Simulation summary

Calculations on a pair made of magnesium on the gallium site and silicon on the gallium site in beta-Ga2O3 (C2/m) (charge +1, spin 1/2, on the Ga site with 4 O at a mean 1.84 Å and the Ga site with 6 O at a mean 2.00 Å, about C1 symmetry, nucleus: Ga with 4 O at 1.81 to 1.92 Å, 1.92 Å from the atom with the most spin) with r2SCAN on HSE06 geometries yield a ⁶⁹Ga quadrupolar coupling constant CQ of 31.8 MHz and a ∫(ρ↑ − ρ↓) dV over the atom's Voronoi cell of -0.007 electrons.
Calculations on a pair made of manganese on the gallium site and a nitrogen vacancy in wurtzite GaN (P63mc) (charge +2, spin 3/2, about Cs symmetry, nucleus: Ga with 3 N at 1.89 to 1.90 Å, 3.48 Å from the atom with the most spin, mean of 2 alike) with r2SCAN on HSE06 geometries (remark: may be spin-contaminated) yield a ⁶⁹Ga quadrupolar coupling constant CQ of 79.7 MHz and a ∫(ρ↑ − ρ↓) dV over the atom's Voronoi cell of -0.134 electrons.
Calculations on a pair made of gallium on the zirconium site and hafnium on the zirconium site in baddeleyite (ZrO2) (charge 0, spin 1/2, about C1 symmetry, nucleus: Ga with 6 O at 1.91 to 2.17 Å, part of the defect, 2.17 Å from the atom with the most spin) with r2SCAN on HSE06 geometries (remark: a lower, rearranged state exists) yield a ⁶⁹Ga quadrupolar coupling constant CQ of 22.6 MHz and a ∫(ρ↑ − ρ↓) dV over the atom's Voronoi cell of -0.007 electrons.